Simulation summary

* orthorhombic BiAgCa in #62: GGA-PBEsol atomic volume 26 Å3/atom
* monoclinic Sn₂Au₂PdSb₂ in #12, (110) facet, 11.8 Å slab: r²SCAN specific surface energy 0.6 J/m^2
* tetragonal InNb₃ in #123: optB86b-vdW density of states within about 0.2 eV of the Fermi energy 0.656 states/eV per atom
* orthorhombic In₂ScN₃ in #71: SCAN+rVV10 harmonic mean of the directional hole effective masses 0.445 mₑ
* Sc4CS3 in Cmmm: r²SCAN E_f -1.9 eV per atom
* LaTaSi3, (11-20) film, about 9 Å thick (on the ordered crystal's own axes): GGA-PBEsol density of states within about 0.2 eV of the Fermi energy 0.710 states/eV per atom
* cubic Na₂KP in #225, (110) facet, 12.7 Å slab: LDA CBM depth below vacuum 2.4 eV
* tetragonal GaRh₂CaGe in #107: r2SCAN+rVV10 density of states within about 0.4 eV of the Fermi energy 0.385 states/eV per atom
* RuB2 in Pmmn, C substituting for B, 1 in 16: HSE density of states within about 0.4 eV of the Fermi energy 0.178 states/eV per atom
* monoclinic SnGe₅Si₈ in #8, neutral missing silicon atom (v_Si) (site 7 of 8), supercell size: 28 atoms, reference: pure elements: GGA-PBEsol defect formation enthalpy ΔHf 2.4 eV
* trigonal Ni₆MnTiSc₄ in #164: r²SCAN density of states within about 0.4 eV of the Fermi energy 0.764 states/eV per atom, spin polarization near the Fermi level -5.38 %, largest atomic spin magnetic moment 3.531 μ_B
* La4Te7 in Cmm2: rev-vdW-DF2 density of states within about 0.4 eV of the Fermi energy 0.149 states/eV per atom
* Fr2AgF6 in Fm-3m, neutral Cu interstitial, 36-atom cell: GGA-PBEsol spin polarization near the Fermi level 72.00 %, largest atomic spin magnetic moment 1.019 μ_B
* orthorhombic RhTiAs in #62, substitutional manganese on the titanium site (Mn_Ti), 1/8 substitution: HISS (remark: doubtful: the cells may be in different spin or electronic states, so their differences needn't come from the stated change) density of states within about 0.4 eV of the Fermi energy 0.221 states/eV per atom, spin polarization near the Fermi level 22.97 %, total spin magnetic moment of the cell 2.998 μ_B
* SnSb2Te4 in R-3m, Lu substituting for Sb, 1 in 8: revPBE0 calculated largest eigenvalue gap in the neighborhood of the Fermi level 1.296 eV, calculated HOMO-LUMO gap 1.296 eV
* orthorhombic Mn₄YSi₂ in #65, (100) facet, 9.6 Å slab: r2SCAN-L calculated energy band gap 0.0 eV